As_Sc in ScSi(010) (Sc termination, depth 4.8 Å), axes c < a < b
functional: rev-vdW-DF2
remark: this method missed its lab check on pure metals
substitution energy of As for Sc (As referenced to gas-phase AsH3 minus 3/2 H2, Sc to solid Sc): 2.10 eV

zinc-blende GeSi (F-43m), Ir on Ge's site
functional: HSE06
remark: spin-orbit coupling matters here, and is left out; less sure for a partly filled d or f shell; not converged with the cell's size
(+/0) defect level above the top of the valence band: 0.31 eV
(+/0) defect level below the bottom of the conduction band: 0.79 eV
(0/-) defect level above the top of the valence band: 0.71 eV
(0/-) defect level below the bottom of the conduction band: 0.38 eV

OH-terminated α-Al2O3(0001) with 15.3 bridging OH nm⁻², band of the antisymmetric deformation of CH3 bonded to Si (mixed with the antisymmetric deformation of CH3 bonded to N; 4 modes per cell) at the reacting site after the step O-H* + SiMe2(NMe2)2 → O-SiMe2(NMe2)* + HNMe2, in-plane cell area of 1.4 nm²
functional: PBEsol
remark: such values missed their lab check in r2SCAN+rVV10; the product may have lower forms
intensity-weighted harmonic frequency ΣI_iω_i/ΣI_i: 1402 cm⁻¹

an isolated pair of neutral H and Ti atoms, lowest electronic state found, spin-unrestricted
functional: scalar-relativistic r2SCAN
spin-squared expectation value ⟨S²⟩ at 0.05 Å: 8.75
spin-squared expectation value ⟨S²⟩ at 0.07 Å: 8.75
spin-squared expectation value ⟨S²⟩ at 0.1 Å: 8.75
spin-squared expectation value ⟨S²⟩ at 0.125 Å: 8.75
spin-squared expectation value ⟨S²⟩ at 0.15 Å: 8.75
spin-squared expectation value ⟨S²⟩ at 0.2 Å: 3.75

tetragonal (P42/nmc) ZrO2 with Gd on 12.5% of the cation sites and Ta on 12.5% of the cation sites, stress-free, one quasi-random Zr24Gd4Ta4O64 cell
functional: HSE06 on r2SCAN+rVV10 geometries
remark: the same calculation in r2SCAN+rVV10 missed its lab check
energy difference from the polar Pca2_1 phase, E − E(Pca2_1): -17.0 meV per formula unit

wurtzite indium nitride (P63mc), carbon in an interstitial position
functional: DD-RSH-CAM
remark: a further charge may be stable; a lower state may be missing; this method missed its lab check
most positive stable charge state: 4 e
lowest thermodynamically stable charge state: 0.00 e

AlN(10-10) slab with a single H adsorbed on every top-layer N and a single NH2 on every top-layer Al, band of the C-H stretch of CH3 bonded to N (the highest in wavenumber of 3 such; 3 modes per cell) at the reacting site after the step N-H* + Hf(NMe2)4 → N-Hf(NMe2)3* + HNMe2, in-plane cell area of 0.9 nm²
functional: rev-vdW-DF2
remark: the product may have lower forms
intensity-weighted harmonic frequency ΣI_iω_i/ΣI_i: 3011 cm⁻¹

amorphous In2O3, In atom (bonded to 7 O; 3.72 Å from the defect) at an O vacancy (charge 0; the missing O was bonded to 3 In; nearest metals In at 1.8 Å, In at 1.8 Å, In at 2.5 Å, In at 3.4 Å and In at 3.7 Å)
functional: HSE06 on r2SCAN geometries
remark: such values missed their lab check, which had only other elements; a learned potential made the glass
indium-115 quadrupolar coupling C_Q: -90 MHz

gaseous ZnH(iBu)
functional: PBE0-D3(BJ)
d(Zn-H), centre to ligand: 1.530 Å
d(Zn-C), centre to ligand: 1.944 Å
IAO charge on the central Zn: 1.08 e
atoms-in-molecules (AIM) charge of the central Zn atom: 0.76 e

CH2N adsorbate on a Mo/Si-terminated (110) slab of tetragonal MoSi2
functional: r2SCAN+rVV10//rev-vdW-DF2
remark: the same calculation in rev-vdW-DF2 missed its lab check
formation energy E_f with respect to gaseous CH4, NH3 and H2: 0.64 eV

a vacancy of O at the 180° domain wall on (100) in polar orthorhombic (Pca21) Hf0.5Zr0.5O2, with the tetragonal pattern reversed and the polar layers in register, cations ordered in planes that alternate along c, charge +2, defect at (0.25, 0.25, 0.25) of the non-polar parent's cell, 4-fold O site, one defect per 51 Å² of wall, wall moving with oxygen crossing the cation plane
functional: PBEsol on r2SCAN+rVV10 geometries
remark: not checked against measurements
domain-wall propagation barrier in the absence of the defect, at equal wall area: 0.116 eV

cubic boron arsenide, silicon replacing boron, chemical potentials referenced to the elemental phases
functional: rev-vdW-DF2 with HSE06 band edges
remark: not checked against measurements
formation energy (EF = Eg/2): 1.79 eV
most stable charge state with the Fermi level at midgap: 1 e